Formula	Space group	System	experimental value	Functional	Remark	Result
S4 Sn1 Ti1(110) surface	Imma, No. 74	7.5 Å film	-	PBEsol	-	average nearest-neighbor distance 2.384 Å; film thickness (nucleus to nucleus) 5.693 Å; smallest interatomic separation 2.318 Å
δ-SnAu	P6_3/mmc, No. 194	-	-	PBEsol	-	density of states N(E) averaged over approximately E_F ± 0.4 eV 0.361 states/eV per atom
Cl1 I1 Ni1	R3m, No. 160	-	-	PET-OMat-S+D3(BJ) (machine-learned potential)	-	atomic volume 23.2 A^3/atom
Be2 Ca1 Ge2	P4/nmm, No. 129	-	-	PBE	-	density of states N(E) averaged over approximately E_F ± 0.4 eV 0.157 states/eV per atom
Al2 Ga1 Li3 O6(100) surface	C2/m, No. 12	8.7 Å film	-	PBEsol	-	average nearest-neighbor distance 1.868 Å; film thickness (nucleus to nucleus) 7.212 Å; smallest interatomic separation 1.690 Å
Nb1 Ru2 Ta1(110) surface	P4/mmm, No. 123	8.7 Å film	-	PBE	-	γ_surf 2.37 J/m2
Bi1 Cl1 Se1(001) surface	Pnma, No. 62	7.8 Å film	-	r²SCAN	doubtful: it includes the strain energy of another functional's geometry	γ_surf 0.10 J/m2
Co2 Fe1(11-20) surface	P-3m1, No. 164	3.7 Å film	-	PBEsol	-	average nearest-neighbor distance 2.319 Å; film thickness (nucleus to nucleus) 2.385 Å; smallest interatomic separation 2.214 Å
3R-WS2	R3m, No. 160	-	WS2 (hexagonal, P63/mmc): formation enthalpy -259.4 kJ/mol (298 K)	PBE+D3(BJ)	-	E_f -0.95 eV per atom
Au2 Ba1	P6/mmm, No. 191	-	-	PBE+D3(BJ)	-	theoretical bandgap energy 0.00 eV
O6 Re1 Tc1	P4/mmm, No. 123	Re(Tc)^× center, 32-atom cell, from the pure elements	-	MACE-MPA-0 (machine-learned potential)	-	defect formation enthalpy ΔH_f -1.28 eV
Sc2Sb2Se4TeS	-	sheet	-	GLLB-SC	-	theoretical bandgap energy 1.57 eV